DFT results

Calculations on Co₃La₄NiO₁₂ (space group P1̄, no. 2) (at 600 K) with r²SCAN+U yield a phononic part of the thermal conductivity for heat flow along the crystallographic a axis of 2.3 W m⁻¹ K⁻¹, a lattice thermal conductivity along [010] of 2.3 W m⁻¹ K⁻¹ and a κph ∥ c of 1.8 W m⁻¹ K⁻¹.

Calculations on F₆HfSr (space group P2₁/c, no. 14) with r2SCAN meta-GGA yield a frequency of the highest polar LO mode of 609 1/cm.

With r²SCAN+U, we obtain for Y2NiCoO6 (space group P21/c) (at 600 K) a phononic part of the thermal conductivity for heat flow along the crystallographic a axis of 3.6 W m⁻¹ K⁻¹, a lattice thermal conductivity along [010] of 3.5 W m⁻¹ K⁻¹ and a κph ∥ c of 4.0 W m⁻¹ K⁻¹.

Calculations on As₄Ba₃P₂Sr₃ (space group P6̄2m, no. 189) with HSE06 + spin-orbit coupling yield a Seebeck coefficient S of the undoped material at 600 K of -398 μV K⁻¹ and a Seebeck coefficient S of the undoped material at 900 K of -342 μV K⁻¹.